First-principles data

With RPBE//rev-vdW-DF2, we obtain for CH2NH* dissociation to CHNH* + H* on Si-terminated RhSi(011), a MnP-type structure indexed with b < a < c a reaction barrier measured from the adsorbed reactant of 0.76 eV and a transition-state energy referenced to the vapour-phase reactant of -0.04 eV.
Calculations on the dissociation of adsorbed CH2CO into adsorbed CH2C and O on Mo(111) with r2SCAN+rVV10//rev-vdW-DF2 (remark: the same calculation in rev-vdW-DF2 missed its lab check) yield a reaction barrier measured from the adsorbed reactant of 0.38 eV and a transition-state energy referenced to the vapour-phase reactant of -2.54 eV.
Calculations on the reaction Ru(Me-amd)2(CO)* → Ru(Me-amd)(CO)* + Me-amd* on Ru(0001) (Me-amd: N,N'-dimethylacetamidinate) with rev-vdW-DF2 (remark: this method missed its lab check) yield a reaction barrier measured from the adsorbed reactant of 0.49 eV.
With optB88-vdW//rev-vdW-DF2, we obtain for the TiSi2(111) surface reaction SiH4* → SiH3* + H* (C54 structure, Si-terminated slab, 8.8 at./nm² of preadsorbed Br) (cell cross-section 1.36 nm^2) (remark: the same calculation in rev-vdW-DF2 missed its lab check on clean surfaces' barriers; the surface itself rearranges; the layer rearranges into a lower form than its reference; the layer has a lower arrangement that the search missed; the barrier may be too high, as the path starts above the reactants' lowest state; counts from the reactant's rearranged layer; the top may be too high, as its layer is in a higher form than the reactant's; the search may have missed a lower arrangement of the layer; may include a further rebuilding of the surface; the layer is metastable) a reaction barrier measured from the adsorbed reactant of 1.47 eV.
Calculations on the splitting of CHCHCH* into C2H2* and CH* on the tetragonal MoSi2(112) surface with silicon as the outermost layer with rev-vdW-DF2 (remark: this method missed its lab check; the surface itself rearranges) yield a reaction barrier measured from the adsorbed reactant of 1.11 eV.
With RPBE//rev-vdW-DF2, we obtain for the elementary step *SiO → *O + *Si on the Al-terminated (001) surface of θ-phase CuAl2 a reaction barrier measured from the adsorbed reactant of 0.46 eV and a transition-state energy referenced to the vapour-phase reactant of -1.71 eV.
Calculations on the reaction Hf(N(CH3)2)2(NH2)* → Hf(HN(CH3)2)(N(CH3)2)(NH)* on Hf/N-terminated HfN(100) with r2SCAN+rVV10//rev-vdW-DF2 (remark: the same calculation in rev-vdW-DF2 missed its lab check; the program warned about an electronic state) yield a reaction barrier measured from the adsorbed reactant of 1.25 eV.
Calculations on scission of chemisorbed SiFI3 into adsorbed SiFI2 and adsorbed I on CsCl-type RuSi(110) with Ru/Si termination with rev-vdW-DF2 (remark: this method missed its lab check; the saddle is mainly another motion than the bond's breaking) yield a reaction barrier measured from the adsorbed reactant of 0.04 eV and a transition-state energy referenced to the vapour-phase reactant of -1.08 eV.
Calculations on decomposition of chemisorbed OH into hydrogen and oxygen adatoms on Rh(111) pre-covered with 9.9 oxygen atoms per nm² (cell cross-section 1.01 nm^2) with r2SCAN+rVV10//rev-vdW-DF2 (remark: the same calculation in rev-vdW-DF2 missed its lab check on clean surfaces' barriers; the layer rearranges into a higher form than its reference, and a lower one may exist; the search may have missed a lower arrangement of the layer; the slab's lower magnetic state isn't used) yield a reaction barrier measured from the adsorbed reactant of 1.41 eV and a change in apparent activation energy relative to the clean surface, both measured from the gas phase of 1.11 eV.
With RPBE//rev-vdW-DF2, we obtain for the CH3C(C)CH* → CH3CC* + CH* step on the Al-terminated (110) facet of γ-TiAl a reaction barrier measured from the adsorbed reactant of 0.76 eV.
Calculations on the reaction TiBr2* → TiBr* + Br* on Al-terminated Al3Ti(110) with RPBE//rev-vdW-DF2 (remark: the program warned about an electronic state) yield a reaction barrier measured from the adsorbed reactant of 0.55 eV.
With rev-vdW-DF2, we obtain for the conversion of adsorbed Mo(NH3)F4 to adsorbed Mo(NH2)(HF)F3 on Mo/N-terminated β-Mo2N(001) (remark: this method missed its lab check) a reaction barrier measured from the adsorbed reactant of 1.07 eV.